optB88-vdW//rev-vdW-DF2 predicts that SiFI2(a) → SiFI(a) + I(a) on CoSi(100)-Co/Si (remark: not checked against measurements) has a reaction energy at infinite separation of the adsorbed species of 0.13 eV. RPBE//rev-vdW-DF2 predicts that the reaction Ir(MeCp)(chd)* → Ir(cyclo[CH2CHCHCHCHCH])(MeCp)* + H* on Ir(111) precovered with 7.4 O per nm² (1.61 nm² cell, chd: 1,3-cyclohexadiene) has a transition-state destabilisation relative to the clean surface, both energies referenced to the gas (positive = less stable) of 0.11 eV.